Computed values

La8Sn2Ge (C2/m)
functional: DFT-r2SCAN
magnetisation: 0.034 T
spin polarisation at Fermi level: 11 %

Cr2IrPt (Pmm2)
functional: DFT-r2SCAN
mean Bader charge (Cr): 0.97 e
mean Bader charge (Ir): -0.96 e
mean Bader charge (Pt): -0.97 e

Y8GaGe3Te4 (R-3m)
functional: r2SCAN+rVV10
electrons per atom (filled shells, Ge 4s): 1.4
band centre from the Fermi level (filled shells, Ge 4s): -7.82 eV
electrons per atom (filled shells, Ge 4p): 3.3
band centre from the Fermi level (filled shells, Ge 4p): -1.38 eV
electrons per atom (filled shells, Te 5s): 1.6
band centre from the Fermi level (filled shells, Te 5s): -11.80 eV

C6H7ClINO4 (P-1)
functional: r2SCAN+rVV10
mean Bader basin volume (C): 10.9 Å³
mean Bader basin volume (H): 4.6 Å³
mean Bader basin volume (O): 16.2 Å³
mean Bader basin volume (N): 12.4 Å³
mean Bader basin volume (I): 43.1 Å³
mean Bader basin volume (Cl): 5.3 Å³

In2GaBi2 (Ibam)
functional: r2SCAN+rVV10
absorption of a small sphere in water (400 to 700 nm): 5.7 μm²/μm³
absorption of a small sphere in water (700 to 1350 nm): 1.5 μm²/μm³

SrAuSbSe3 (P21/m)
functional: r2SCAN+rVV10
interband ε2 (3 eV): 12
interband ε2 (5 eV): 7.1

Pt2As (P63/mmc)
functional: DFT-r2SCAN
states at the Fermi level: 0.31 per eV per atom

RhTe6Cl3 (R-3c)
functional: r2SCAN shifted to the HSE06 gap+SOC
calculated onset above band gap: 0.25 eV
onset of direct absorption at 10 per μm: 2.04 eV
direct absorption at 589 nm: 11 per μm
efficiency of an ideal solar cell 0.5 μm thick by direct absorption: 26.1 %